1. AlGaBN3 in P3m1, P = 3 GPa: PBE harmonic mean of the directional hole effective masses 0.675 m_e
2. Hf4CN2 in Cmme: PBE density of electronic states g(E) within roughly 0.4 eV on either side of the Fermi level 0.462 states/eV per atom
3. NaCl-type magnesium selenide: PBE volume per atom 20.9 Å³/atom
4. Bi2K in Fd-3m: PBEsol B_0 33 GPa
5. AuPt in P4/mmm, +1% equibiaxial strain in (110): revPBE volume per atom 17.2 Å³/atom
6. Cr2AsBr2I in Pmm2: rev-vdW-DF2 theoretical density 5.145 g cm⁻³, avg. NN distance r_NN 2.534 angstrom, lattice constant a 3.707 angstrom, lattice constant b 5.444 angstrom, c lattice constant 7.447 angstrom, ⟨d⟩ from the As site to its 2 NNs 2.452 angstrom
7. ZnPbSe2 in P3m1, P = 4 GPa: PBE computed direct gap E_g,dir 1.264 eV
8. Mn6NbO12 in R-3: PBE+U largest on-site spin moment 3.950 μ_B
9. RuAlN2 in R-3m: PET-MAD-S 1.6 (machine-learned potential) softest optical mode frequency at q = 0 (negative if unstable) 149.8 cm⁻¹
10. WVO5 in I4mm: PBE computed band gap 0.00 eV
11. Mo2Sn3S10 in C2/m, -2.4% uniaxial strain along [010]: rev-vdW-DF2 distance from tin to the furthest atom in its first coordination sphere 2.617 angstrom, mean transverse normal strain 1.030 %
12. elemental manganese (Mn) in Fm-3m: PBE B_0 283 GPa; vs measured: Mn (I-43m): bulk modulus = 118 GPa (293 K)
13. ordered Sn0.5Si0.5O2 in I-4: PBE ΔH_f -2.05 eV per atom
14. beta-Pd3Mg: PBEsol density of electronic states g(E) within roughly 0.2 eV on either side of the Fermi level 0.938 states/eV per atom
15. CuFe11O16 in C2: r2SCAN net magnetization 0.15 Bohr magnetons per atom
16. HfTiZr2Se8 in C222: AM05 volume per atom 24.4 Å³/atom
17. ordered In0.875Al0.125As in Pmm2, +3% equibiaxial strain in (001): PET-OMAD-S (machine-learned potential) volume per atom 28.2 Å³/atom
18. PbSrSbI in Pmm2, fixed SrPbAsI cell: HSE06 computed direct gap E_g,dir 1.532 eV
19. Mo2F5 in C2/c: PET-OMat-S (machine-learned potential) (remark: not the ground state; doubtful: it relaxed to a cell whose proportions differ from the given one's by over 8%) polycrystalline shear modulus in the Voigt-Reuss-Hill approximation 14.51 GPa, VRH-averaged elastic modulus E 36.37 GPa, Poisson's ratio from the Hill-averaged bulk and shear moduli 0.254, longitudinal sound speed in the polycrystalline material 3.307 km/s, transverse sound velocity v_t of the polycrystalline aggregate 1.900 km/s, elastic-constant Debye temperature T_D 244.7 K
20. α-BeCl2 in Ibam, +1% biaxial strain in the (100) plane: MACE-MPA-0+D3(BJ) (machine-learned potential) E(ε) − E(0) 0.623 meV per atom, mean in-plane stress (negative in compression) 0.428 GPa
21. Nb5S4 in I4/m: PET-OMat-S (machine-learned potential) volume per atom 17.5 Å³/atom
22. Hf2PbBaO6 in P4/mmm: PW91 ΔH_f -3.06 eV per atom
23. Ni3ZnN in Pm-3m: LDA density of electronic states g(E) within roughly 0.2 eV on either side of the Fermi level 0.610 states/eV per atom
24. ThSbSe in P4/nmm: PBEsol softest optical mode frequency at q = 0 (negative if unstable) 56.07 cm⁻¹
25. SnTi2N2O in I4mm: PBEsol softest optical mode frequency at q = 0 (negative if unstable) 55.06 cm⁻¹
26. InAu2 in Amm2: vdW-DF volume per atom 21.8 Å³/atom
27. Hf4C3N in R-3m, +1% biaxial strain in the (0001) plane: PBE+SOC density of electronic states g(E) within roughly 0.2 eV on either side of the Fermi level 0.146 states/eV per atom
28. VCu3Rb4F12 in I4/mmm: PBE+U computed E_g sampled on the k-grid (possibly larger than the full-zone gap, set to 0 when less than 0.1 eV) 0.00 eV
29. HfSi4C5 in R3m: PET-OMat-S (machine-learned potential) volume per atom 11.3 Å³/atom
30. rocksalt sodium bromide in Fm-3m: GW (G0W0@PBE) computed band gap 6.83 eV; vs measured: band gap = 7.7 eV (single crystal)
31. Al2Ga4P5Sb in Cm, +0.8% equibiaxial strain in (010): PBEsol harmonic mean of the directional hole effective masses 0.195 m_e, E(ε) − E(0) 1.302 meV per atom, mean in-plane stress (negative in compression) 1.307 GPa
32. WMo2Si6 in C222, +0.75% biaxial strain in the (010) plane: HSEsol computed band gap 0.44 eV